Simulation summary

r2SCAN meta-GGA gives H interstitial defect in amorphous InGaZnO₄ (q = +1, hydroxyl with O–In = 2.14 Å and O–Zn = 2.21 Å, next O at 1.9 Å from H) (remark: a learned potential made the glass; this method's wavenumbers just missed their lab check) a harmonic vibrational frequency of the O-H stretch of 3408 cm⁻¹, an O–H bond distance of 0.981 Å and a H Bader charge of 0.58 e.